| crystal | symmetry | system | experimental value | functional | calculated largest gap near E_F [eV] | calculated HOMO-LUMO energy gap ΔE_HL [eV] |
|---|---|---|---|---|---|---|
| ZnO | F-43m | substitutional tin impurity at the zinc site (Sn(Zn)), 1 in 16 | undoped ZnO (zinc blende, F-43m): band gap = 3.27 eV | HSE | 1.694 | 1.694 |